First-principles data

BaCS3 (space group Pnma) by DFT-HSE06 → theoretical least direct gap 1.97 eV
ilmenite-type ZnTiO3 (space group R-3) by DFT-r2SCAN → theoretical least direct gap 3.50 eV; vs experimental value: band gap = 3.1 eV